DFT results

ordered Mg0.5Cd0.5Sc (space group Fm-3m, #225); HSE06; formation energy: -0.2 eV per atom
potassium metagallate (space group P63/mmc, #194); r2SCAN; formation energy: -1.9 eV per atom
NaLi2YP2 (space group P-3m1, #164); vdW-DF-C09; formation energy: -1.0 eV per atom
LiScTe2 (space group P-3m1, #164); r2SCAN; formation energy: -1.4 eV per atom
SrSb3 (space group C2/m); SevenNet-l3i5 (machine-learned potential); formation energy: -0.4 eV per atom
AuSH (space group P-1, #2); rVV10 (remark: doubtful: it relaxed to a cell whose proportions differ from the given one's by over 8%); formation energy: -0.1 eV per atom
discandium carbide (space group P63mc, #186); PBEsol; formation energy: -0.5 eV per atom
NbRhCo4 (space group F-43m, #216); r2SCAN+rVV10; formation energy: -0.2 eV per atom